Crystal & Symmetry & System & Method & Remark & Result & experimental value \\
\hline
NbW2ReS8 & Pmm2 & -2.4% biaxial strain in the (010) plane & rev-vdW-DF2 & doubtful & ΔE vs. the undeformed cell 15.20 meV per atom & - \\
calcium bismuth selenide (Ca$_{2}$Bi$_{2}$Se$_{5}$) & P-3m1 & - & DFT-LDA & - & computed minimum vertical band gap 0.618 eV & - \\
indium aluminum phosphide (InAlP$_{2}$) & P-4m2 & +1% [001] uniaxial strain & GGA-PBE & - & cell volume per atom 23.8 Å³/atom & - \\
cubic lanthana & - & biaxial ε$_{∥}$ = +1.6%, (111) plane & r²SCAN & - & wavenumber of the lowest-lying optical phonon at the Brillouin zone centre (negative if imaginary) 76.55 cm^-1; ⟨ε$_{∞}$⟩ 3.976; isotropically averaged refractive index n(λ → ∞) 1.994; birefringence Δn (n$_{e}$ − n$_{o}$) 0.010 & unstrained La2O3 (P-3m1): electronic permittivity = 4 (refractive index squared), refractive index = 2.03 (at 589 nm) \\
orthorhombic tridymite (silica) & C222$_{1}$ & +1.6% [100] uniaxial strain & AM05 & - & wavenumber of the lowest-lying optical phonon at the Brillouin zone centre (negative if imaginary) 56.14 cm^-1 & - \\
Ca$_{4}$AsI$_{5}$ & I4/mmm & - & vdW-DF-C09 & - & conduction-band effective mass 0.41 m₀ & - \\
ScB2N3 & P3m1 & on the lattice of AlB2N3 & GGA-PBEsol & - & mean nearest-neighbour (NN) spacing 1.567 Å; mean distance d$_{avg}$ of the 4 nearest atoms from the Sc site 1.900 Å & - \\
barium tin titanium oxide (Ba$_{3}$SnTi$_{2}$O$_{9}$) & P4/mmm & - & rigid-ion Morse (force field) & without LO-TO splitting & ω$_{max}$(Γ) 705 cm^-1 & - \\
strontium calcium niobium oxide (SrCaNb$_{2}$O$_{6}$) & P4/mmm & - & MACE-MPA-0 (machine-learned potential) & - & isotropic shear modulus μ (Hill approximation) 68.16 GPa; Young's modulus E in the Hill approximation 181.7 GPa; C$_{11}$ 353.7 GPa; C$_{12}$ 97.74 GPa; C$_{13}$ 93.84 GPa; C$_{33}$ 354.5 GPa & - \\
Chevrel-phase PbMo$_{6}$S$_{8}$ & - & biaxial ε$_{∥}$ = -1.5%, (0001) plane & GFN1-xTB (tight binding) & - & N(E) within ~0.4 eV of E$_{F}$ 0.607 states/eV per atom; ΔE vs. the undeformed cell 4.031 meV per atom; mean in-plane normal stress in the tension-positive convention -2.276 GPa & - \\
Ni$_{4}$GeSi$_{3}$ & Pm & +1.5% [100] uniaxial strain & DFT-LDA & - & N(E) within ~0.2 eV of E$_{F}$ 0.272 states/eV per atom; ΔE vs. the undeformed cell 1.472 meV per atom; uniaxial stress (+ tensile, − compressive) 2.890 GPa & - \\
silver copper tin antimonide (Ag$_{2}$Cu$_{7}$Sn$_{2}$Sb) & P3m1 & - & GGA-PBE & - & E$_{f}$ 0.09 eV atom⁻¹ & - \\